DFT results

r2SCAN gives Hf3GeO8 [Immm] (remark: doubtful: it includes the strain energy of another functional's geometry) an excess enthalpy over a mechanical mixture of P42/mnm GeO$_2$ and P42/mnm HfO$_2$ of 55.84 meV/atom.